Q: What does LAK with a full core hole on r²SCAN geometries give for an O atom (neighbours Zn at 1.99 Å (which has 5 O), In at 2.16 Å (5 O), In at 2.18 Å (6 O), In at 2.28 Å (5 O)) in a-In–Ga–Zn–O with cation ratio In:Ga:Zn = 5:1:3 (defect-free quenched configuration #3, spectral broadening 1 eV, measured ZnO peak used as the energy calibration standard) (remark: such values missed their lab check; a learned potential made the glass)?
A: The onset of the O K-edge absorption (where the cross-section reaches 0.25 Mb) is 531.41 eV, the centroid of the O K-edge absorption (over 528 to 548 eV) is 538.38 eV, the peak energy of the O K-edge absorption (1st of 3 peaks) is 532.7 eV, the peak energy of the O K-edge absorption (2nd of 3 peaks) is 534.9 eV and the peak energy of the O K-edge absorption (3rd of 3 peaks) is 538.5 eV.

Q: What does LAK with a full core hole on r²SCAN geometries give for an O atom (of a hydroxyl; neighbours Zn at 2.05 Å (which has 4 O), Zn at 2.05 Å (4 O), Zn at 2.15 Å (4 O); H at 0.987 Å; 0.99 Å from the defect) at interstitial H (charge +1; as a hydroxyl; nearest metals Zn at 2.5 Å, Zn at 2.5 Å, Zn at 2.6 Å, Zn at 2.7 Å and Ga at 3.2 Å) in a-In–Ga–Zn–O with cation ratio In:Ga:Zn = 1:1:4 (broadening of 1 eV, energy axis shifted so the ZnO peak matches experiment) (remark: such values missed their lab check; a learned potential made the glass)?
A: The onset of the O K-edge absorption (where the cross-section reaches 0.25 Mb) is 533.62 eV, the centroid of the O K-edge absorption (over 528 to 548 eV) is 539.20 eV, the peak energy of the O K-edge absorption (1st of 3 peaks) is 537.1 eV, the peak energy of the O K-edge absorption (2nd of 3 peaks) is 539.0 eV and the peak energy of the O K-edge absorption (3rd of 3 peaks) is 542.8 eV.

Task: estimate the r²SCAN with a full core hole result for an O atom (neighbours Ga at 2.01 Å (which has 5 O), In at 2.07 Å (5 O), In at 2.08 Å (6 O), Zn at 2.18 Å (5 O)) in a-In–Ga–Zn–O with cation ratio In:Ga:Zn = 2:1:1 (quenched sample #2, defects: none, rearranged to lower energy, broadening: 1 eV, energy calibration: measured ZnO peak) (remark: such values missed their lab check; a learned potential made the glass).
Answer: onset of the O K-edge absorption (where the cross-section reaches 0.25 Mb) 532.23 eV, centroid of the O K-edge absorption (over 528 to 548 eV) 538.60 eV, peak energy of the O K-edge absorption (1st of 3 peaks) 534.6 eV, peak energy of the O K-edge absorption (2nd of 3 peaks) 538.7 eV and peak energy of the O K-edge absorption (3rd of 3 peaks) 541.7 eV

Q: What does r²SCAN with a full core hole give for an O atom (of a hydroxyl; neighbours Zn at 1.97 Å (which has 4 O), Zn at 1.99 Å (5 O); H at 0.972 Å; 0.97 Å from the defect) at interstitial H (charge +1; as a hydroxyl; nearest metals Zn at 2.4 Å, Zn at 2.5 Å, In at 2.7 Å, Ga at 2.7 Å and Zn at 2.8 Å) in amorphous InGaZnO4 cooled from the melt at 3 K/ps (broadening of 1 eV, energy axis shifted so the ZnO peak matches experiment) (remark: such values missed their lab check; a learned potential made the glass; includes a lasting rearrangement of the glass)?
A: The onset of the O K-edge absorption (where the cross-section reaches 0.25 Mb) is 533.23 eV, the centroid of the O K-edge absorption (over 528 to 548 eV) is 539.41 eV, the peak energy of the O K-edge absorption (1st of 3 peaks) is 536.7 eV, the peak energy of the O K-edge absorption (2nd of 3 peaks) is 541.4 eV and the peak energy of the O K-edge absorption (3rd of 3 peaks) is 544.9 eV.

Q: What does r²SCAN with half a core hole give for an O atom (neighbours Zn at 2.07 Å (which has 4 O), In at 2.13 Å (5 O), In at 2.14 Å (5 O), In at 2.14 Å (5 O); 2.26 Å from the defect) at an O vacancy (charge +2; the missing O was bonded to 4 In; nearest metals In at 2.3 Å, In at 2.3 Å, In at 2.3 Å, In at 2.5 Å and In at 3.3 Å) in amorphous In-Zn mixed oxide with a molar In-to-Zn ratio of 1:1 (broadening of 1 eV, energy axis shifted so the ZnO peak matches experiment) (remark: such values missed their lab check; a learned potential made the glass; the structure isn't a minimum in HSE06; includes a lasting rearrangement of the glass)?
A: The onset of the O K-edge absorption (where the cross-section reaches 0.25 Mb) is 531.21 eV, the centroid of the O K-edge absorption (over 528 to 548 eV) is 538.46 eV, the peak energy of the O K-edge absorption (1st of 2 peaks) is 534.0 eV and the peak energy of the O K-edge absorption (2nd of 2 peaks) is 540.0 eV.

Task: estimate the LAK with a full core hole on r²SCAN geometries result for an O atom (of a hydroxyl; neighbours In at 2.08 Å (which has 6 O), In at 2.18 Å (5 O), Zn at 2.27 Å (5 O); H at 1.010 Å; 1.01 Å from the defect) at interstitial H (charge +1; as a hydroxyl; nearest metals Zn at 2.5 Å, Zn at 2.5 Å, In at 2.5 Å, Ga at 2.8 Å and Ga at 2.8 Å) in a-In–Ga–Zn–O with cation ratio In:Ga:Zn = 4:2:3 (broadening of 1 eV, energy axis shifted so the ZnO peak matches experiment) (remark: such values missed their lab check; a learned potential made the glass).
Answer: onset of the O K-edge absorption (where the cross-section reaches 0.25 Mb) 532.60 eV, centroid of the O K-edge absorption (over 528 to 548 eV) 539.72 eV, peak energy of the O K-edge absorption (1st of 3 peaks) 533.4 eV, peak energy of the O K-edge absorption (2nd of 3 peaks) 536.7 eV and peak energy of the O K-edge absorption (3rd of 3 peaks) 540.1 eV

Task: estimate the r²SCAN with a full core hole result for an O atom (neighbours Zn at 1.89 Å (which has 4 O), Zn at 2.02 Å (4 O), In at 2.10 Å (6 O), Zn at 2.14 Å (4 O)) in amorphous In-Zn mixed oxide with a molar In-to-Zn ratio of 1:3 (defect-free quenched configuration #1, spectral broadening 1 eV, measured ZnO peak used as the energy calibration standard) (remark: such values missed their lab check; a learned potential made the glass).
Answer: onset of the O K-edge absorption (where the cross-section reaches 0.25 Mb) 532.14 eV, centroid of the O K-edge absorption (over 528 to 548 eV) 538.58 eV, peak energy of the O K-edge absorption (1st of 3 peaks) 534.0 eV, peak energy of the O K-edge absorption (2nd of 3 peaks) 537.8 eV and peak energy of the O K-edge absorption (3rd of 3 peaks) 546.5 eV

Q: What does r²SCAN with a full core hole give for an O atom (neighbours Zn at 2.02 Å (which has 5 O), In at 2.12 Å (5 O), In at 2.19 Å (6 O), In at 2.23 Å (6 O); 2.54 Å from the defect) at an O vacancy (charge 0; the missing O was bonded to 4 In; nearest metals In at 1.7 Å, In at 2.3 Å, In at 2.6 Å, In at 2.7 Å and Ga at 3.4 Å) in amorphous In-Ga-Zn oxide (In:Ga:Zn = 10:1:1) (1 eV broadening, energy scale calibrated to ZnO's measured peak) (remark: such values missed their lab check; a learned potential made the glass; it may ionize in a larger cell)?
A: The onset of the O K-edge absorption (where the cross-section reaches 0.25 Mb) is 531.36 eV, the centroid of the O K-edge absorption (over 528 to 548 eV) is 538.43 eV, the peak energy of the O K-edge absorption (1st of 4 peaks) is 532.6 eV, the peak energy of the O K-edge absorption (2nd of 4 peaks) is 534.7 eV, the peak energy of the O K-edge absorption (3rd of 4 peaks) is 539.6 eV and the peak energy of the O K-edge absorption (4th of 4 peaks) is 544.2 eV.

Q: What does LAK with a full core hole on r²SCAN geometries give for an O atom (neighbours Ga at 1.85 Å (which has 4 O), Zn at 1.95 Å (4 O), In at 2.24 Å (6 O), In at 2.30 Å (5 O)) in a-In–Ga–Zn–O with cation ratio In:Ga:Zn = 3:1:1 (defect-free quenched configuration #4, spectral broadening 1 eV, measured ZnO peak used as the energy calibration standard) (remark: such values missed their lab check; a learned potential made the glass)?
A: The onset of the O K-edge absorption (where the cross-section reaches 0.25 Mb) is 532.17 eV, the centroid of the O K-edge absorption (over 528 to 548 eV) is 538.66 eV, the peak energy of the O K-edge absorption (1st of 4 peaks) is 534.8 eV, the peak energy of the O K-edge absorption (2nd of 4 peaks) is 537.4 eV, the peak energy of the O K-edge absorption (3rd of 4 peaks) is 540.3 eV and the peak energy of the O K-edge absorption (4th of 4 peaks) is 547.1 eV.

Task: estimate the LAK with a full core hole on r²SCAN geometries result for an O atom (neighbours Ga at 1.89 Å (which has 5 O), Zn at 1.98 Å (4 O), In at 2.11 Å (6 O), Zn at 2.48 Å (6 O)) in a-In–Ga–Zn–O with cation ratio In:Ga:Zn = 1:3:6 (defect-free quenched configuration #4, spectral broadening 1 eV, measured ZnO peak used as the energy calibration standard) (remark: such values missed their lab check; a learned potential made the glass).
Answer: onset of the O K-edge absorption (where the cross-section reaches 0.25 Mb) 532.40 eV, centroid of the O K-edge absorption (over 528 to 548 eV) 538.40 eV, peak energy of the O K-edge absorption (1st of 3 peaks) 534.2 eV, peak energy of the O K-edge absorption (2nd of 3 peaks) 537.0 eV and peak energy of the O K-edge absorption (3rd of 3 peaks) 540.8 eV

Task: estimate the r²SCAN with half a core hole result for an O atom (neighbours Ga at 1.85 Å (which has 4 O), Ga at 1.87 Å (4 O), Zn at 2.02 Å (4 O)) in a-In–Ga–Zn–O with cation ratio In:Ga:Zn = 1:3:2 (quenched sample #1, defects: none, rearranged to lower energy, broadening: 1 eV, energy calibration: measured ZnO peak) (remark: such values missed their lab check; a learned potential made the glass).
Answer: onset of the O K-edge absorption (where the cross-section reaches 0.25 Mb) 532.84 eV, centroid of the O K-edge absorption (over 528 to 548 eV) 538.84 eV, peak energy of the O K-edge absorption (1st of 2 peaks) 535.6 eV and peak energy of the O K-edge absorption (2nd of 2 peaks) 543.8 eV

Q: What does r²SCAN with a full core hole give for an O atom (neighbours Zn at 1.95 Å (which has 4 O), In at 2.04 Å (5 O), In at 2.09 Å (6 O)) in a-In–Ga–Zn–O with cation ratio In:Ga:Zn = 5:1:6 (defect-free quenched configuration #4, spectral broadening 1 eV, measured ZnO peak used as the energy calibration standard) (remark: such values missed their lab check; a learned potential made the glass)?
A: The onset of the O K-edge absorption (where the cross-section reaches 0.25 Mb) is 531.40 eV, the centroid of the O K-edge absorption (over 528 to 548 eV) is 538.30 eV, the peak energy of the O K-edge absorption (1st of 4 peaks) is 533.1 eV, the peak energy of the O K-edge absorption (2nd of 4 peaks) is 535.3 eV, the peak energy of the O K-edge absorption (3rd of 4 peaks) is 538.0 eV and the peak energy of the O K-edge absorption (4th of 4 peaks) is 546.0 eV.

Task: estimate the LAK with a full core hole on r²SCAN geometries result for an O atom (of a hydroxyl; neighbours Ga at 1.88 Å (which has 4 O), Ga at 1.99 Å (5 O); H at 0.983 Å; 0.98 Å from the defect) at interstitial H (charge +1; as a hydroxyl; nearest metals Ga at 2.4 Å, Ga at 2.5 Å, Ga at 2.7 Å, Ga at 3.1 Å and Ga at 3.3 Å) in non-crystalline Ga2O3 (broadening of 1 eV, energy axis shifted so the ZnO peak matches experiment) (remark: such values missed their lab check; a learned potential made the glass; includes a lasting rearrangement of the glass).
Answer: onset of the O K-edge absorption (where the cross-section reaches 0.25 Mb) 534.21 eV, centroid of the O K-edge absorption (over 528 to 548 eV) 539.70 eV, peak energy of the O K-edge absorption (1st of 3 peaks) 536.6 eV, peak energy of the O K-edge absorption (2nd of 3 peaks) 539.0 eV and peak energy of the O K-edge absorption (3rd of 3 peaks) 542.5 eV

Q: What does LAK with a full core hole on r²SCAN geometries give for an O atom (neighbours In at 2.08 Å (which has 5 O), In at 2.13 Å (5 O), In at 2.38 Å (6 O), In at 2.64 Å (6 O); 3.89 Å from the defect) at an O vacancy (charge 0; the missing O was bonded to 4 In; nearest metals In at 1.8 Å, In at 2.2 Å, In at 2.9 Å, In at 3.0 Å and In at 3.1 Å) in non-crystalline In2O3 (broadening of 1 eV, energy axis shifted so the ZnO peak matches experiment) (remark: such values missed their lab check; a learned potential made the glass; it may ionize in a larger cell; includes a lasting rearrangement of the glass)?
A: The onset of the O K-edge absorption (where the cross-section reaches 0.25 Mb) is 530.80 eV, the centroid of the O K-edge absorption (over 528 to 548 eV) is 538.17 eV, the peak energy of the O K-edge absorption (1st of 4 peaks) is 532.4 eV, the peak energy of the O K-edge absorption (2nd of 4 peaks) is 537.8 eV, the peak energy of the O K-edge absorption (3rd of 4 peaks) is 540.0 eV and the peak energy of the O K-edge absorption (4th of 4 peaks) is 543.4 eV.

Q: What does r²SCAN with a full core hole give for the mean spectrum of 8 random O atoms in amorphous In-Ga oxide (In:Ga = 3:1) (defect-free, quenched sample 1, 1 eV broadening, energy scale calibrated to ZnO's measured peak) (remark: such values missed their lab check; a learned potential made the glass)?
A: The onset of the O K-edge absorption (where the cross-section reaches 0.25 Mb) is 531.95 eV, the centroid of the O K-edge absorption (over 528 to 548 eV) is 538.41 eV, the peak energy of the O K-edge absorption (1st of 2 peaks) is 533.8 eV and the peak energy of the O K-edge absorption (2nd of 2 peaks) is 538.2 eV.